First-principles data

At the SevenNet-l3i5 (machine-learned potential) level, PtNiGe (I-4m2) (-1.5% biaxial strain in the (001) plane) shows an average volume per atom of 15.5 Å^3/atom.
At the WC level, GaIn₃P₃Sb (No. 25) shows a ΔHf of -0.15 eV per atom.